Calculated properties

Crystal; Space group; System; observed; Method; Remark; Result
(010)-oriented Ti2TaAl3 surface; Cmmm; 5.9 Å film; -; DFT-r2SCAN; -; "mean distance to the closest neighbouring atom 2.795 Å; separation of the film's two opposite outermost atomic planes 3.960 Å; shortest nearest-neighbor distance 2.781 Å"
(010)-oriented Ag2Cr2SiS6 surface; C2/m; 5.1 Å film; -; PET-OMat-S (machine-learned potential); not the ground state; γ_surf 0.6 J/m^2
(010)-oriented Y3Zn2Si4 surface; C2/m; 8.1 Å film; -; DFT-HSE06; doubtful: it includes the strain energy of another functional's geometry; γ_surf 1.3 J/m^2
In3GaSe4; Pm; sheet, 1 layer; -; PBEsol+D3; doubtful; CBM depth below vacuum 4.5 eV
PbTe; P6_3/mmc; -; "PbTe (Fm-3m): Poisson's ratio 0.26; PbTe (cubic, Fm-3m): Debye temperature 125 K (single crystal); PbTe (rock-salt, Fm-3m): longitudinal speed of sound 2910 m/s (ultrasonic), transverse speed of sound 1610 m/s (ultrasonic)"; SevenNet-l3i5 (machine-learned potential); -; "elastic tensor component C44 33.43 GPa; polycrystalline Poisson's ratio ν (Hill average) 0.286; speed of sound (longitudinal, polycrystalline) 2.833 km s⁻¹; transverse elastic wave velocity in the polycrystal 1.552 km s⁻¹; Debye temperature (elastic) 156.8 K"
Ta5Ru; C2/m; (110) surface, 9.2 Å film; -; SCAN+rVV10; doubtful: it includes the strain energy of another functional's geometry; γ_surf 3.2 J/m^2
monoclinic HfMo2O8; C2/c; -; -; vdW-DF2; -; "theoretical maximum bandgap in the neighbourhood of the Fermi energy 2.976 eV; theoretical HOMO-LUMO energy gap ΔEHL 2.976 eV"
Mg4HfAg5; P4/mmm; -; -; DFT-PBEsol; -; incompressibility 80 GPa
La5Ag2Sb; I4/mcm; neutral lanthanum vacancy (V_La) (12-fold site), 32-atom cell, from the pure elements; -; DFT-HSE06; doubtful: it includes the strain energy of another functional's geometry; defect formation enthalpy ΔHf 1.3 eV
Ga5AlAs3Sb3; Pm; iron incorporated on the gallium sublattice (Fe_Ga) (site 3 of 5), 1 in 10; -; DFT (LDA); doubtful: the moment doesn't fit the electron count, so bands are partly filled on this k-mesh; theoretical HOMO-LUMO energy gap ΔEHL 0.000 eV
(001)-oriented Ce2Ni2Sn surface; Immm; 7.7 Å film; -; DFT-PBEsol; -; "mean distance to the closest neighbouring atom 2.673 Å; separation of the film's two opposite outermost atomic planes 6.612 Å; shortest nearest-neighbor distance 2.468 Å"
IrNi5; P-62m; neutral Ni vacancy (next to 3 Ir and 9 Ni), 36-atom cell; -; DFT-r2SCAN; -; "mean outward relaxation of the nearest neighbours around the defect -0.025 Å; maximum host-atom displacement 0.039 Å"